Calculated properties

formula; symmetry; case; theory; remark; result; expt.
K6Lu5VO12; P-3m1; -; r²SCAN+U; the magnetic order is undecided; net magnetic moment μ 0.08 μB per atom; -
TlNdSe2; R-3m; -; HSE06+D3; 4f moments left out; net magnetic moment μ 0.00 μB per atom; -
monoclinic Ca4SeS3; #13; -; r²SCAN+rVV10; -; net magnetic moment μ 0.00 μB per atom; -
monoclinic Ir3PSe4; #9; -; HSE06+D3; -; enthalpy of formation -0.54 eV/atom; -
β-LuBO3; -; temperature: 1200; PET-MAD corrected by r²SCAN, by classical dynamics at 300 K; -; linear thermal expansion coefficient at 300 K from molecular dynamics with a DFT-corrected potential 5.2 ×10⁻⁶ K⁻¹; -
orthorhombic BaSi5PN9; #31; -; r2SCAN; -; net magnetic moment μ 0.00 μB per atom; -
rock-salt MnO; -; -; PBE0; -; calculated band gap 3.65 eV; band gap 3.6 eV (manganosite)
Lu2TeO6; P212121; -; r2SCAN; -; optical dielectric constant calculated with r2SCAN 3.83; -